Relaxed structures from a DFT study of interstitial H near the interface of amorphous Al2O3 on monolayer MoS2

They can include metastable forms and reference structures, such as a clean host or a free molecule. Learned potentials proposed many of the starting structures, and made any amorphous part.

A periodic cell (Al60H9Mo16O94S32, charge -1), relaxed in HSE06+D3(BJ):
211
Lattice="12.6898 0 0 0 10.9897 0 0 0 19.6064" pbc="T T T"
H 10.366 5.188 0.384
S 11.32 4.64 1.234
S 6.728 1.792 1.529
S 9.925 1.765 1.52
S 5.133 4.536 1.546
S 8.278 4.546 1.506
S 0.428 7.278 1.512
S 3.577 7.268 1.545
S 6.722 7.29 1.534
S 9.876 7.319 1.507
S 5.159 10.032 1.541
S 8.319 10.032 1.53
S 11.479 10.032 1.55
S 3.566 1.795 1.572
S 1.933 4.502 1.608
S 1.999 10.031 1.568
S 0.384 1.862 1.655
Mo 9.911 3.654 2.99
Mo 8.314 6.371 3.05
Mo 11.475 6.354 2.982
Mo 1.991 0.867 3.111
Mo 5.161 0.871 3.084
Mo 8.321 0.878 3.056
Mo 11.499 0.855 3.096
Mo 3.58 3.623 3.115
Mo 6.733 3.622 3.072
Mo 1.999 6.36 3.087
Mo 5.159 6.363 3.087
Mo 0.377 9.097 3.064
Mo 3.589 9.097 3.081
Mo 6.745 9.117 3.077
Mo 9.903 9.12 3.077
Mo 0.444 3.612 3.265
S 3.589 1.775 4.628
S 6.753 1.792 4.611
S 9.908 1.824 4.567
S 5.178 4.535 4.633
S 8.351 4.534 4.579
S 11.459 4.576 4.567
S 0.368 7.257 4.577
S 3.578 7.279 4.627
S 6.754 7.283 4.614
S 9.926 7.261 4.572
S 1.974 9.987 4.586
S 5.165 10.028 4.619
S 8.329 10.044 4.612
S 11.495 10.008 4.619
S 0.393 1.73 4.684
S 2.043 4.578 4.689
H 2.006 10.659 6.605
H 8.4 6.905 6.775
H 8.921 1.624 6.94
H 3.212 2.279 7.344
O 11.43 3.458 7.304
O 2.256 2.602 7.396
O 2.24 10.886 7.516
O 11.68 6.489 7.748
O 8.556 6.853 7.726
O 10.576 9.08 7.729
O 12.315 0.611 7.849
O 9.383 1.537 7.774
O 4.748 2.044 7.812
O 0.742 8.846 7.907
O 6.687 4.557 8.022
Al 11.142 1.965 8.056
O 3.925 4.809 8.068
O 1.108 5.304 8.081
Al 12.052 4.784 8.178
Al 10.269 7.474 8.216
Al 1.291 1.313 8.272
Al 0.753 7.088 8.319
O 2.747 7.561 8.338
Al 12.005 9.844 8.262
Al 5.303 3.605 8.411
Al 2.3 4.077 8.413
O 4.604 9.914 8.409
Al 2.476 9.347 8.486
Al 7.153 6.069 8.622
O 5.654 7.143 8.579
Al 5.216 0.614 8.699
Al 4.002 6.424 8.76
O 6.874 1.089 9.157
O 0.502 2.727 9.263
Al 5.54 8.74 9.349
Al 8.624 1.417 9.416
O 2.306 1.093 9.715
O 10.701 1.911 9.797
O 11.606 4.694 9.902
O 10.131 7.128 9.915
O 0.23 7.258 10.027
O 2.727 3.789 10.097
O 12.051 9.919 10.059
O 5.322 3.416 10.211
O 9.34 10.968 10.177
O 7.603 6.177 10.333
O 6.885 9.342 10.254
O 2.149 9.64 10.25
O 4.868 0.557 10.497
O 3.765 6.158 10.518
Al 1.718 2.486 10.639
O 8.057 2.561 10.661
Al 11.84 3.039 10.684
Al 11.093 0.248 10.796
Al 11.549 6.275 10.751
Al 3.142 0.135 10.936
Al 6.252 1.921 10.863
O 4.64 8.587 10.852
Al 0.571 8.793 10.92
Al 4.06 4.457 11.111
Al 8.223 10.057 11.118
Al 8.969 7.086 11.328
O 12.503 1.183 11.4
Al 3.437 7.561 11.605
Al 5.631 9.951 11.724
O 0.599 3.296 11.831
Al 6.862 5.586 11.809
O 9.185 8.782 11.837
O 7.062 0.17 11.996
O 2.586 1.656 12.125
Al 8.878 3.105 12.085
O 10.616 3.422 12.057
O 10.253 6.136 12.102
O 1.775 7.903 12.117
O 5.335 4.97 12.337
O 12.588 5.683 12.276
O 12.081 8.412 12.353
O 3.912 10.342 12.397
O 10.59 10.788 12.514
O 5.883 2.277 12.625
O 2.928 4.346 12.614
O 7.734 4.291 12.68
O 7.779 6.765 12.752
Al 0.718 1.603 12.874
Al 10.562 9.082 13.032
Al 1.056 4.443 13.111
Al 10.989 4.861 13.084
Al 0.494 7.145 13.137
O 8.826 1.782 13.212
O 6.226 9.017 13.153
O 4.046 7.143 13.255
Al 7.094 1.238 13.611
Al 3.216 2.703 13.63
O 1.376 0.036 13.689
Al 10.33 1.04 13.704
Al 6.077 3.796 13.729
Al 3.117 10.809 13.828
Al 3.494 5.573 13.956
O 12.006 1.545 14.099
O 1.489 2.853 14.141
Al 8.158 5.671 14.09
O 1.634 5.867 14.12
Al 4.932 8.39 14.132
O 12.223 4.339 14.328
O 9.673 4.726 14.299
O 4.322 3.877 14.532
O 9.487 8.611 14.465
O 3.742 1.257 14.615
O 12.156 7.135 14.679
Al 7.511 9.134 14.734
O 6.88 2.587 14.821
O 6.602 5.224 14.784
O 6.973 10.887 14.784
O 3.674 9.489 14.882
O 11.711 9.749 14.915
Al 0.271 10.942 15.05
O 9.793 0.43 15.214
Al 12.6 2.813 15.394
O 6.054 8.246 15.463
Al 0.062 5.624 15.679
O 3.78 5.977 15.692
O 8.507 6.509 15.704
Al 10.138 7.122 15.764
Al 9.908 4.333 16.037
Al 12.567 8.366 15.982
Al 10.065 9.794 16.012
O 1.195 9.586 16.079
O 0.541 1.265 16.236
O 10.814 2.81 16.248
Al 4.112 1.391 16.356
Al 4.306 4.394 16.4
O 11.018 5.659 16.393
O 8.277 9.606 16.4
O 0.675 4.097 16.51
Al 2.906 9.514 16.464
Al 7.097 0.001 16.624
Al 7.006 2.731 16.581
Al 7.085 5.468 16.558
O 1.009 6.957 16.639
Al 9.86 1.383 16.684
O 3.334 2.907 16.768
O 8.331 4.101 16.776
O 10.924 8.333 16.76
O 5.754 1.278 16.858
O 5.88 4.068 17.018
Al 2.721 6.622 16.974
O 8.168 1.424 17.133
O 3.035 0.166 17.165
Al 5.605 8.063 17.151
O 3.672 8.142 17.281
O 10.584 10.971 17.473
Al 1.994 3.729 17.581
O 6.338 6.629 17.628
Al 1.399 0.764 17.664
O 5.994 9.755 17.677
O 2.953 5.141 17.874
H 11.359 10.822 18.043
H 5.537 10.16 18.419
O 1.546 2.322 18.571
O 0.374 10.717 18.559
H 0.636 10.235 19.342
H 1.035 2.32 19.406

A periodic cell (Al60H9Mo16O94S32, charge -1), relaxed in HSE06+D3(BJ):
211
Lattice="12.6898 0 0 0 10.9897 0 0 0 19.6064" pbc="T T T"
H 9.958 5.971 0.406
S 9.954 7.07 1.261
S 5.199 4.526 1.548
S 8.365 4.484 1.536
S 11.563 4.488 1.541
S 0.456 7.304 1.527
S 3.624 7.279 1.545
S 6.779 7.306 1.543
S 0.418 1.785 1.631
S 3.621 1.791 1.566
S 6.791 1.771 1.564
S 9.96 1.758 1.588
S 2.02 4.523 1.574
S 2.035 10.034 1.579
S 5.218 10.035 1.56
S 8.418 10.004 1.611
S 11.471 10.001 1.626
Mo 8.401 6.349 3.012
Mo 11.522 6.36 3.007
Mo 2.039 0.882 3.11
Mo 5.201 0.873 3.102
Mo 8.361 0.87 3.126
Mo 11.544 0.863 3.147
Mo 0.445 3.628 3.129
Mo 3.617 3.623 3.101
Mo 6.781 3.611 3.095
Mo 9.963 3.613 3.09
Mo 2.029 6.369 3.076
Mo 5.207 6.358 3.08
Mo 0.425 9.118 3.099
Mo 3.632 9.107 3.088
Mo 6.795 9.129 3.11
Mo 9.949 9.165 3.261
S 3.625 1.792 4.633
S 9.952 1.807 4.644
S 5.205 4.542 4.631
S 2.036 4.562 4.641
S 8.378 4.556 4.606
S 11.531 4.59 4.6
S 9.96 7.246 4.593
S 0.42 7.269 4.595
S 3.62 7.274 4.617
S 6.814 7.266 4.6
S 2.032 10.01 4.597
S 5.198 10.028 4.638
S 0.453 1.798 4.664
S 6.774 1.801 4.651
S 11.589 10.042 4.706
S 8.321 10.059 4.709
H 2.026 10.66 6.602
H 8.391 6.891 6.756
H 8.904 1.585 6.933
H 3.207 2.274 7.34
O 11.418 3.452 7.298
O 2.251 2.595 7.392
O 2.239 10.883 7.52
O 11.673 6.488 7.733
O 8.544 6.847 7.709
O 10.569 9.079 7.715
O 12.311 0.612 7.837
O 9.367 1.528 7.769
O 4.736 2.028 7.807
O 0.741 8.843 7.898
Al 11.126 1.955 8.039
O 6.668 4.548 8.017
O 3.904 4.795 8.071
O 1.098 5.299 8.07
Al 12.04 4.783 8.161
Al 10.258 7.473 8.194
Al 12.002 9.841 8.243
Al 1.287 1.308 8.268
Al 0.748 7.085 8.307
O 2.736 7.552 8.333
Al 5.285 3.594 8.402
Al 2.275 4.062 8.422
O 4.576 9.893 8.422
Al 2.478 9.341 8.484
Al 7.142 6.064 8.603
O 5.637 7.131 8.583
Al 5.197 0.597 8.694
Al 3.985 6.411 8.758
O 6.857 1.071 9.15
O 0.508 2.733 9.252
Al 8.605 1.402 9.403
Al 5.521 8.722 9.362
O 2.299 1.085 9.715
O 10.703 1.903 9.784
O 11.596 4.691 9.885
O 10.126 7.131 9.896
O 0.224 7.253 10.016
O 12.046 9.916 10.041
O 2.713 3.786 10.107
O 5.302 3.398 10.2
O 9.331 10.963 10.165
O 7.605 6.176 10.311
O 6.871 9.332 10.253
O 2.144 9.631 10.251
O 4.859 0.54 10.496
O 3.747 6.155 10.519
Al 1.707 2.475 10.637
O 8.045 2.554 10.643
Al 11.833 3.04 10.665
Al 11.537 6.273 10.73
Al 11.092 0.246 10.779
Al 6.24 1.913 10.846
Al 3.134 0.124 10.936
O 4.63 8.573 10.875
Al 0.563 8.79 10.907
Al 4.051 4.456 11.108
Al 8.216 10.05 11.107
Al 8.966 7.089 11.309
O 12.514 1.173 11.381
Al 3.423 7.544 11.622
Al 5.625 9.947 11.727
O 0.586 3.291 11.822
Al 6.865 5.587 11.783
O 9.183 8.78 11.824
O 7.06 0.156 11.993
O 10.606 3.416 12.038
O 2.586 1.66 12.123
Al 8.871 3.096 12.065
O 10.241 6.128 12.079
O 1.76 7.893 12.12
O 5.344 4.963 12.302
O 12.572 5.681 12.258
O 12.066 8.415 12.335
O 3.906 10.347 12.409
O 10.586 10.794 12.495
O 5.886 2.266 12.607
O 2.907 4.369 12.624
O 7.731 4.289 12.665
O 7.772 6.763 12.735
Al 0.704 1.599 12.866
Al 10.554 9.093 13.027
Al 1.028 4.441 13.099
Al 10.974 4.857 13.065
Al 0.457 7.147 13.123
O 8.819 1.779 13.197
O 6.214 9.008 13.154
O 4.019 7.129 13.298
Al 7.09 1.23 13.6
Al 3.198 2.697 13.609
O 1.367 0.039 13.682
Al 10.322 1.038 13.691
Al 6.098 3.792 13.679
Al 3.108 10.821 13.838
Al 3.416 5.584 13.99
O 11.997 1.542 14.085
O 1.479 2.855 14.128
Al 8.146 5.676 14.079
O 1.581 5.876 14.123
Al 4.913 8.406 14.135
O 12.203 4.33 14.307
O 9.663 4.732 14.286
O 9.462 8.627 14.448
O 4.347 3.858 14.473
O 3.713 1.276 14.635
O 12.093 7.129 14.657
Al 7.496 9.13 14.732
O 6.881 2.591 14.802
O 6.587 5.222 14.778
O 6.952 10.885 14.777
O 3.659 9.5 14.89
O 11.7 9.742 14.882
Al 0.257 10.94 15.04
O 9.78 0.423 15.197
Al 12.599 2.812 15.384
O 6.03 8.242 15.464
Al 0.057 5.624 15.662
O 8.506 6.519 15.682
Al 10.155 7.108 15.725
O 3.667 5.854 15.776
Al 9.92 4.323 16.018
Al 12.548 8.368 15.965
Al 10.039 9.784 15.998
O 1.172 9.599 16.077
O 0.526 1.264 16.223
O 10.813 2.797 16.23
Al 4.42 4.315 16.242
Al 4.084 1.409 16.382
O 11.017 5.649 16.385
O 8.253 9.606 16.395
O 0.684 4.096 16.475
Al 2.884 9.512 16.47
Al 7.074 0 16.617
Al 7.028 2.727 16.563
Al 7.111 5.478 16.554
O 0.974 6.983 16.597
Al 9.857 1.373 16.669
O 10.905 8.331 16.737
O 5.74 1.291 16.845
O 3.363 2.983 16.793
O 8.347 4.102 16.758
O 5.918 4.065 17.018
O 8.163 1.416 17.119
Al 2.652 6.599 17.068
O 3.008 0.178 17.169
Al 5.584 8.057 17.153
O 3.648 8.123 17.267
O 10.575 10.96 17.453
Al 1.986 3.794 17.603
O 6.341 6.629 17.615
Al 1.366 0.77 17.663
O 5.962 9.755 17.67
H 11.344 10.81 18.032
O 2.672 5.259 18.14
O 1.541 2.337 18.544
H 5.557 10.138 18.453
O 0.341 10.73 18.563
H 1.061 2.336 19.393
H 0.555 10.285 19.381

A periodic cell (Al60H8Mo16O94S32), relaxed in r2SCAN+rVV10:
210
Lattice="12.6898 0 0 0 10.9897 0 0 0 19.6064" pbc="T T T"
S 3.575 1.679 1.51
S 6.741 1.679 1.509
S 9.91 1.677 1.515
S 1.974 4.418 1.535
S 5.152 4.421 1.51
S 8.324 4.425 1.506
S 11.507 4.423 1.505
S 0.401 7.171 1.487
S 3.58 7.163 1.503
S 6.739 7.17 1.514
S 9.903 7.181 1.504
S 2.004 9.911 1.518
S 5.162 9.916 1.511
S 8.324 9.919 1.511
S 11.47 9.92 1.52
S 0.371 1.692 1.582
Mo 11.501 6.264 3.047
Mo 0.383 8.998 3.049
Mo 1.99 0.765 3.068
Mo 5.157 0.761 3.068
Mo 8.322 0.76 3.069
Mo 11.487 0.754 3.086
Mo 0.39 3.528 3.105
Mo 3.57 3.507 3.077
Mo 6.74 3.509 3.07
Mo 9.915 3.519 3.065
Mo 5.156 6.248 3.072
Mo 1.987 6.26 3.06
Mo 8.327 6.254 3.064
Mo 3.585 8.988 3.067
Mo 6.746 9.003 3.073
Mo 9.906 9.006 3.078
S 0.395 1.676 4.643
S 3.575 1.669 4.622
S 6.739 1.678 4.631
S 9.905 1.688 4.623
S 1.99 4.444 4.641
S 5.157 4.418 4.635
S 8.328 4.424 4.629
S 11.487 4.462 4.616
S 0.395 7.175 4.611
S 3.571 7.163 4.629
S 6.743 7.168 4.629
S 9.919 7.17 4.618
S 1.974 9.896 4.58
S 5.158 9.919 4.63
S 8.325 9.923 4.638
S 11.502 9.909 4.632
H 1.972 10.629 6.571
H 8.346 6.975 6.759
H 9.075 2.022 7.071
H 3.226 2.33 7.297
O 2.254 2.636 7.341
O 11.39 3.521 7.318
O 2.299 10.905 7.442
O 10.558 9.155 7.64
O 11.66 6.592 7.678
O 8.528 6.895 7.707
O 12.362 0.646 7.818
O 4.726 2.04 7.765
O 0.766 8.903 7.844
O 9.474 1.657 7.867
O 6.653 4.559 7.999
O 1.082 5.348 8.044
O 3.862 4.789 8.097
Al 12.012 4.904 8.103
Al 1.357 1.311 8.212
Al 11.275 2.041 8.173
Al 10.239 7.561 8.177
Al 12.008 9.878 8.205
Al 0.786 7.151 8.284
O 2.742 7.575 8.303
Al 5.258 3.607 8.392
O 4.561 9.891 8.428
Al 2.205 4.058 8.461
Al 2.539 9.379 8.458
Al 7.134 6.076 8.601
O 5.628 7.137 8.578
Al 5.168 0.613 8.684
Al 3.969 6.416 8.757
O 6.838 1.078 9.114
O 0.505 2.765 9.191
Al 8.554 1.409 9.388
Al 5.544 8.729 9.368
O 2.376 1.109 9.653
O 11.583 4.849 9.841
O 10.894 1.938 9.937
O 10.117 7.239 9.886
O 0.258 7.322 9.992
O 12.031 9.907 9.992
O 9.378 0.049 10.157
O 5.264 3.392 10.189
O 2.631 3.765 10.15
O 6.911 9.349 10.238
O 2.181 9.655 10.226
O 7.614 6.196 10.305
O 4.872 0.548 10.498
O 3.715 6.165 10.517
Al 1.62 2.383 10.64
O 8.031 2.579 10.63
Al 11.787 3.3 10.671
Al 11.545 6.423 10.742
Al 11.237 0.294 10.805
Al 3.141 0.149 10.946
Al 6.213 1.928 10.856
O 4.673 8.569 10.892
Al 0.596 8.861 10.895
Al 4.003 4.454 11.103
Al 8.251 10.111 11.082
Al 8.947 7.159 11.307
O 0.183 0.912 11.383
Al 3.44 7.559 11.634
Al 5.648 9.953 11.749
O 0.501 3.248 11.828
Al 6.85 5.619 11.778
O 9.184 8.845 11.844
O 7.073 0.185 11.992
O 10.568 3.553 12.022
O 2.626 1.676 12.136
Al 8.853 3.135 12.056
O 10.255 6.247 12.093
O 1.781 7.943 12.133
O 12.586 5.715 12.241
O 5.33 4.972 12.283
O 12.071 8.433 12.307
O 3.926 10.354 12.422
O 10.657 10.846 12.495
O 5.884 2.289 12.623
O 2.886 4.392 12.634
O 7.722 4.327 12.679
O 7.753 6.809 12.732
Al 0.771 1.545 12.908
Al 10.57 9.127 13.02
Al 1.017 4.442 13.085
Al 10.961 4.959 13.087
Al 0.48 7.183 13.126
O 8.839 1.817 13.198
O 6.226 9.032 13.191
O 4.029 7.137 13.318
Al 7.1 1.258 13.618
Al 3.225 2.715 13.612
Al 10.337 1.066 13.706
Al 6.102 3.829 13.687
O 1.433 0.041 13.796
Al 3.17 10.831 13.877
Al 3.401 5.604 14.016
O 12.02 1.562 14.081
O 1.494 2.868 14.13
Al 8.125 5.747 14.101
O 1.572 5.89 14.141
Al 4.933 8.399 14.171
O 12.198 4.362 14.3
O 9.656 4.823 14.307
O 4.352 3.897 14.483
O 9.489 8.663 14.466
O 3.763 1.304 14.66
O 12.115 7.168 14.66
O 6.895 2.63 14.821
O 6.573 5.267 14.804
Al 7.512 9.152 14.759
O 6.971 10.916 14.804
O 3.677 9.5 14.938
O 11.734 9.767 14.913
Al 0.278 10.969 15.104
O 9.797 0.448 15.215
Al 12.614 2.849 15.381
O 6.05 8.252 15.505
Al 0.082 5.66 15.657
O 8.483 6.591 15.715
O 3.664 5.883 15.814
Al 10.149 7.147 15.758
Al 9.936 4.364 16.032
Al 12.562 8.393 15.988
Al 10.059 9.816 16.025
O 10.828 2.836 16.224
O 1.165 9.652 16.227
O 0.529 1.314 16.258
Al 4.446 4.348 16.251
Al 4.108 1.45 16.412
O 11.034 5.691 16.396
O 8.274 9.636 16.431
O 0.702 4.134 16.473
Al 2.905 9.54 16.519
Al 7.095 0.034 16.648
Al 7.049 2.769 16.587
Al 7.12 5.527 16.592
O 0.992 7.022 16.615
Al 9.877 1.415 16.681
O 3.38 3.026 16.819
O 8.364 4.149 16.778
O 10.921 8.364 16.772
O 5.763 1.331 16.886
O 8.188 1.456 17.145
O 5.934 4.104 17.051
Al 2.664 6.632 17.116
O 3.039 0.214 17.21
Al 5.6 8.091 17.198
O 3.666 8.155 17.332
O 10.603 0.018 17.479
Al 1.992 3.834 17.617
Al 1.384 0.793 17.682
O 6.352 6.663 17.684
O 5.977 9.803 17.696
H 11.37 10.886 18.069
O 2.647 5.302 18.208
H 5.461 10.244 18.38
O 1.544 2.372 18.556
O 0.37 10.851 18.72
H 0.535 9.937 18.953
H 1.022 2.378 19.381
